With LDA + Kubo-Greenwood on PBEsol geometries, we obtain for random substitution of chromium by silicon in trichromium silicide (space group Pm-3n, cubic) (6.2 defects per 100 lattice sites, i.e. 8% of the Cr sublattice, static lattice, directionally averaged) (remark: not checked against measurements) an electrical resistivity in the T → 0 limit of 74.6 μΩ·cm and a ρ_res/c (c = defect concentration) of 12 μΩ cm per % of sites.
Calculations on antisite disorder in TiSi2 (space group Cmcm) (long-range order parameter 0.50, where 1 is ordered and 0 random, atoms at rest, averaged over directions) with PBEsol + Kubo-Greenwood (remark: not checked against measurements; the lattice partly rebuilt itself on relaxing; a cell changed shape, which a film might not allow) yield an electrical resistivity in the T → 0 limit of 152 μΩ·cm.
Calculations on random vacancies on the Al sublattice of Al3Os2 (space group I4/mmm, tetragonal) (6.0 defects per 100 lattice sites, i.e. 10% of the Al sublattice, static lattice, directionally averaged) with r²SCAN + Kubo-Greenwood on PBEsol geometries (remark: not checked against measurements; spin-orbit coupling, which is left out, would probably raise it) yield an electrical resistivity in the T → 0 limit of 119 μΩ·cm and a ρ_res/c (c = defect concentration) of 20 μΩ cm per % of sites.
With r²SCAN + Kubo-Greenwood on PBEsol geometries, we obtain for random substitution of silicon by molybdenum in trimolybdenum silicide (space group Pm-3n, cubic) (12.0 defects per 100 lattice sites, i.e. 48% of the Si sublattice, static lattice, directionally averaged) (remark: not checked against measurements) an electrical resistivity in the T → 0 limit of 71.2 μΩ·cm and a ρ_res/c (c = defect concentration) of 5.9 μΩ cm per % of sites.
Calculations on random substitution of silicon by molybdenum in pentamolybdenum trisilicide (space group I4/mcm, tetragonal) (6.2 defects per 100 lattice sites, i.e. 17% of the Si sublattice, static lattice, directionally averaged) with r²SCAN + Kubo-Greenwood on PBEsol geometries (remark: not checked against measurements; may be somewhat high, as the method gives the perfect crystal a resistivity too) yield an electrical resistivity in the T → 0 limit of 123 μΩ·cm and a ρ_res/c (c = defect concentration) of 20 μΩ cm per % of sites.
Calculations on random substitution of ruthenium by silicon in ruthenium monosilicide (space group Pm-3m, cubic) (11.8 defects per 100 lattice sites, i.e. 24% of the Ru sublattice, static lattice, directionally averaged) with r²SCAN + Kubo-Greenwood on PBEsol geometries (remark: not checked against measurements; the true value may be far higher, owing to localization; the lattice partly rebuilt itself on relaxing; a cell changed shape, which a film might not allow; not fully relaxed) yield an electrical resistivity in the T → 0 limit of 400 μΩ·cm and a ρ_res/c (c = defect concentration) of 34 μΩ cm per % of sites.
With LDA + Kubo-Greenwood on PBEsol geometries, we obtain for random substitution of copper by aluminum in copper dialuminide (space group I4/mcm, tetragonal) (11.9 defects per 100 lattice sites, i.e. 36% of the Cu sublattice, static lattice, directionally averaged) (remark: not checked against measurements; the extrapolation to zero broadening is over 20% unsure) an electrical resistivity in the T → 0 limit of 9.6 μΩ·cm and a ρ_res/c (c = defect concentration) of 0.81 μΩ cm per % of sites.
With PBEsol + Kubo-Greenwood, we obtain for random substitution of silicon by germanium in cobalt disilicide (space group Fm-3m, cubic) (5.8 defects per 100 lattice sites, i.e. 9% of the Si sublattice, static lattice, directionally averaged) (remark: not checked against measurements; the extrapolation to zero broadening is over 20% unsure; may be somewhat high, as the method gives the perfect crystal a resistivity too) an electrical resistivity in the T → 0 limit of 1.5 μΩ·cm and a ρ_res/c (c = defect concentration) of 0.26 μΩ cm per % of sites.
Calculations on randomly placed Zr vacancies in ZrSi2 (space group Cmcm) (5.9 per 100 lattice sites, or 18% of the Zr sites, atoms at rest, averaged over directions) with LDA + Kubo-Greenwood on PBEsol geometries (remark: not checked against measurements) yield an electrical resistivity in the T → 0 limit of 147 μΩ·cm and a ρ_res/c (c = defect concentration) of 25 μΩ cm per % of sites.
With LDA + Kubo-Greenwood on PBEsol geometries, we obtain for randomly placed C atoms on N sites in Ta2N (space group P-3m1) (3.0 per 100 lattice sites, or 9% of the N sites, atoms at rest, averaged over directions) (remark: not checked against measurements; the extrapolation to zero broadening is over 20% unsure; unreliable and perhaps mostly an artifact, as the method gives even the perfect crystal a sizable resistivity) an electrical resistivity in the T → 0 limit of 2.9 μΩ·cm and a ρ_res/c (c = defect concentration) of 0.96 μΩ cm per % of sites.
Calculations on randomly distributed B interstitials in aluminium (space group Fm-3m, cubic) (N_defects/N_sites = 12.0/100, static ions, directional average) with PBEsol + Kubo-Greenwood (remark: not checked against measurements) yield an electrical resistivity in the T → 0 limit of 26.9 μΩ·cm and a ρ_res/c (c = defect concentration) of 2.2 μΩ cm per % of sites.
Calculations on randomly placed H atoms on N sites in W2N (space group I41/amd) (6.2 per 100 lattice sites, or 19% of the N sites, atoms at rest, averaged over directions) with PBEsol + Kubo-Greenwood (remark: not checked against measurements) yield an electrical resistivity in the T → 0 limit of 54.7 μΩ·cm and a ρ_res/c (c = defect concentration) of 8.8 μΩ cm per % of sites.
Calculations on Rh65O35 (amorphous) (melt-quenched, frozen ions) with PBEsol + Kubo-Greenwood (remark: the same calculation in r2SCAN missed its lab check on glasses; a learned potential made the glass) yield a resistivity at 0 K of 142 μΩ·cm.
Calculations on random substitution of tungsten by silicon in tungsten silicide (space group I4/mmm, tetragonal) (12.2 defects per 100 lattice sites, i.e. 37% of the W sublattice, static lattice, directionally averaged) with PBEsol + Kubo-Greenwood (remark: not checked against measurements; the host has few or slow carriers, so it may be off severalfold; the lattice partly rebuilt itself on relaxing) yield an electrical resistivity in the T → 0 limit of 176 μΩ·cm and a ρ_res/c (c = defect concentration) of 14 μΩ cm per % of sites.
Calculations on random vacancies on the Al sublattice of titanium monoaluminide (space group P4/mmm, tetragonal) (11.8 defects per 100 lattice sites, i.e. 24% of the Al sublattice, static lattice, directionally averaged) with r²SCAN + Kubo-Greenwood on PBEsol geometries (remark: not checked against measurements; the lattice partly rebuilt itself on relaxing; a cell changed shape, which a film might not allow) yield an electrical resistivity in the T → 0 limit of 199 μΩ·cm and a ρ_res/c (c = defect concentration) of 17 μΩ cm per % of sites.
Calculations on randomly distributed O interstitials in iridium (space group Fm-3m, cubic) (N_defects/N_sites = 12.0/100, static ions, directional average) with PBEsol + Kubo-Greenwood (remark: not checked against measurements) yield an electrical resistivity in the T → 0 limit of 59.5 μΩ·cm and a ρ_res/c (c = defect concentration) of 5.0 μΩ cm per % of sites.